Simulation summary

## InGaZnO4 (amorphous, quench rate = 270 K/ps), In atom (with a share of the trapped electrons; neighbours O at 2.16, 2.22, 2.23 and 2.34 Å; nearest metal Zn at 2.61 Å; 1.88 Å from the defect) at an O vacancy holding one H (charge -1; as H on metal; the missing O was bonded to 2 In and 1 Ga; nearest metals Zn at 1.5 Å, In at 1.9 Å, Zn at 2.1 Å, Zn at 2.6 Å and Ga at 3.0 Å)
DFT-r2SCAN results
remark: not checked against measurements; a learned potential made the glass; metals trap two of the electrons, and in HSE06 such forms are almost never as stable as charge +1; includes a lasting rearrangement of the glass; without the cell's charged background, about 0.2 eV higher per unit of positive charge; with the core hole its sign may differ
initial-state In 1s binding-energy shift (relative to its element's mean in the defect-free film): 0.40 eV
initial-state In 1s binding-energy shift (relative to the same atom without the defect): 0.34 eV

## dehydrated amorphous SiO2 surface exposing strained silicon atoms and bearing 1.4 free OH groups per square nanometer, O atom (in C5H7O2; bonded to C, and to Si of the surface; O-C 1.30 Å, O-surface Si 1.74 Å) of reacted acetylacetone (enol) (split into C5H7O2 (on Si) and H (on O)), areal coverage of 0.69 per square nanometer
r2SCAN ΔSCF on r2SCAN+rVV10 geometries results
remark: its lab check passed, but had no case like this; one small patch, and a learned potential made the glass; the surface is metastable, as it has a lower form; other products may be lower
core-level O 1s binding energy (from the vacuum level of the adsorbate-free surface, calibrated to one measured line): 539.17 eV
core-level O 1s binding-energy shift (relative to the substrate's own line): 1.00 eV
initial-state part of the O 1s shift (relative to the substrate's own line): 1.39 eV
final-state (screening) part of the O 1s shift (relative to the substrate's own line): -0.39 eV